Computed values

We ran LAK ΔSCF on r2SCAN geometries on a Ga atom (neighbours O at 1.84, 1.85 and 1.86 Å; H at 1.54 Å; nearest metal Zn at 2.75 Å; 1.54 Å from the defect) at an O vacancy holding one H (charge -1; as H on metal; the missing O was bonded to 1 In, 1 Ga and 1 Zn; nearest metals In at 1.7 Å, Zn at 1.8 Å, Ga at 2.3 Å, In at 3.7 Å and In at 4.2 Å) in low-density amorphous InGaZnO4 (4.75 g/cm³) (remark: not checked against measurements; a learned potential made the glass; metals trap two of the electrons, and in HSE06 such forms are almost never as stable as charge +1; without the cell's charged background, about 0.2 eV higher per unit of positive charge) and found that its Ga 2p binding energy relative to the average for gallium in the defect-free film is -0.58 eV.